DFT results

formula & case & method & remark & result \\
\hline
O-site F dopant in a-InGaZnO$_{4}$ (270 K/ps quench) & at an O site originally bonded to Zn at 1.93 Å, In at 2.06 Å, In at 2.13 Å & HISS & a learned potential made the glass; not checked against measurements; one site in one model & (+/−) defect level below the bottom of the conduction band -0.89 eV \\
N occupying the oxygen site in amorphous 2:2:1 In-Ga-Zn oxide & at an O site originally bonded to Ga at 1.79 Å, In at 2.10 Å, In at 2.12 Å & r²SCAN & a learned potential made the glass; not checked against measurements, and a related check on crystals missed; a single hole may be bound too weakly; one site in one model & (+/0) defect level below the bottom of the conduction band 1.51 eV; (0/−) defect level below the bottom of the conduction band 0.25 eV; (+/0) defect level above the top of the valence band 0.10 eV; (0/−) defect level above the top of the valence band 1.36 eV \\
amorphous indium gallium oxide (In:Ga = 1:2) with self-trapped holes forming a peroxide defect of charge +2 & on atoms within a few Å of an O site at the top of the valence band, originally bonded to Ga at 1.95 Å, In at 2.14 Å, In at 2.23 Å & r²SCAN & a learned potential made the glass; not checked against measurements, and a related check on crystals missed; one site in one model & (2+/0) defect level below the bottom of the conduction band 1.29 eV; (2+/0) defect level above the top of the valence band 0.54 eV \\
F occupying the oxygen site in amorphous 2:1:3 In-Ga-Zn oxide & at an O site originally bonded to Ga at 1.78 Å, Zn at 1.88 Å, Zn at 1.97 Å & HSE06 (relaxed in HSE06) & a learned potential made the glass; not checked against measurements; one site in one model & (+/−) defect level below the bottom of the conduction band -0.65 eV \\
interstitial H in a non-crystalline In-Ga-Zn mixed oxide (In:Ga:Zn = 4:1:1 by moles of metal) & mean over samples & DD-PBE0 & a learned potential made the glass; not checked against measurements; some of its traps are shallow in r2SCAN, and may ionise in a larger cell & E$_{CBM}$ − ε(+1/-1), each charge state in its own ground-state site -0.49 eV \\
nitrogen ad-atom on a free-standing single sheet of hexagonal BN & - & r²SCAN+rVV10 with spin–orbit coupling & the conduction band edge is a weakly bound state; such values missed their lab check & (+/0) defect level below the bottom of the conduction band 5.39 eV; (0/−) defect level below the bottom of the conduction band 3.21 eV \\
O-vacancy defect in a-In-Ga-Zn-O of metal composition In:Ga:Zn = 1:4:1 (atomic) & 174-atom sample no. 2 & r²SCAN & a learned potential made the glass; not checked against measurements; the RPA puts such levels lower in energy & E$_{CBM}$ − ε(+2/0), each charge state in its own ground-state site -0.09 eV \\
substitutional N on the O site in amorphous Ga-Zn-O (Ga:Zn = 1:1) & at an O site originally bonded to Ga at 1.84 Å, Ga at 1.89 Å, Zn at 1.91 Å & r²SCAN & a learned potential made the glass; not checked against measurements, and a related check on crystals missed; a single hole may be bound too weakly; one site in one model & (+/0) defect level below the bottom of the conduction band 1.45 eV; (0/−) defect level below the bottom of the conduction band 0.74 eV; (+/0) defect level above the top of the valence band 0.47 eV; (0/−) defect level above the top of the valence band 1.18 eV \\
F occupying the oxygen site in amorphous 3:2:1 In-Ga-Zn oxide & at an O site originally bonded to Ga at 1.82 Å, Zn at 1.88 Å, In at 2.14 Å & HSE06 & a learned potential made the glass; not checked against measurements; one site in one model & (+/−) defect level below the bottom of the conduction band -0.87 eV \\
O interstitial in amorphous Ga-Zn-O (Ga:Zn = 5:1) & at a site where it rests at charge 0 as a peroxide ion, with O bonded to Ga at 1.89 Å, and O bonded to Ga at 1.93 Å, Ga at 1.96 Å & HISS & a learned potential made the glass; not checked against measurements, and a related check on crystals missed; a single hole may be bound too weakly; one site in one model & (0/−) defect level below the bottom of the conduction band 1.14 eV; (−/2−) defect level below the bottom of the conduction band 2.34 eV; (0/−) defect level above the top of the valence band 3.24 eV; (−/2−) defect level above the top of the valence band 2.04 eV \\
F on O's site in amorphous Ga-Zn oxide (Ga:Zn = 1:5) & at an O site originally bonded to Zn at 1.82 Å, Zn at 2.05 Å, Zn at 2.12 Å, Zn at 2.18 Å & r²SCAN & a learned potential made the glass; not checked against measurements; one site in one model; in a larger cell the conduction band may take its electrons & (+/−) defect level below the bottom of the conduction band -0.39 eV \\
substitutional F on the O site in amorphous In-Zn-O (In:Zn = 1:1) & at an O site originally bonded to In at 2.10 Å, In at 2.14 Å, In at 2.17 Å, In at 2.18 Å & HSE06 & a learned potential made the glass; not checked against measurements; one site in one model & (+/−) defect level below the bottom of the conduction band -1.24 eV \\